Simulation summary

According to GGA-PBEsol, SrAg$_2$Zn in R3m, No. 160 has a phonon-limited resistivity at 300 K of 13.7 μΩ cm.

According to GGA-PBEsol, CoGaSn in F-43m, No. 216 has a phonon-limited resistivity at 300 K of 13.3 μΩ cm.

According to GGA-PBEsol, Zr$_4$C$_2$SbTe in P-6m2, No. 187 has a phonon-limited resistivity at 300 K of 26.3 μΩ cm.

According to GGA-PBEsol, Sc$_2$Si in P4/nmm, No. 129 has a phonon-limited resistivity at 300 K of 59.5 μΩ cm.

Measurements on TaGeSi (P6222) find a resistivity of 60 μΩ cm (298 K). At the r2SCAN meta-GGA level, TaGeSi in Cmmm, No. 65 shows a phonon-limited resistivity at 300 K of 10.4 μΩ cm.

According to r2SCAN meta-GGA, NbVRuC in P-3m1, No. 164 has a phonon-limited resistivity at 300 K of 59.6 μΩ cm.

According to GGA-PBEsol, SrZn2AlSi in Imm2 (on the lattice of CaZn2AlSi) has a phonon-limited resistivity at 300 K of 11.3 μΩ cm.

At the r2SCAN meta-GGA level, ordered Cu$_3$Sn$_{0.5}$Ge$_{0.5}$ in P-6m2, No. 187 shows a phonon-limited resistivity at 300 K of 8.3 μΩ cm.

According to GGA-PBEsol, Ni$_6$In$_2$C in Fm-3m, No. 225 has a phonon-limited resistivity at 300 K of 17.9 μΩ cm.

At the GGA-PBEsol level, Ta$_2$MoSi$_2$ in P4/mbm, No. 127 shows a phonon-limited resistivity at 300 K of 44.8 μΩ cm.

According to r2SCAN meta-GGA, Pt$_5$Cu in P-62m, No. 189 has a phonon-limited resistivity at 300 K of 41.8 μΩ cm.

At the GGA-PBEsol level, ZrNbN$_2$ in Pmma, No. 51 shows a phonon-limited resistivity at 300 K of 25.7 μΩ cm.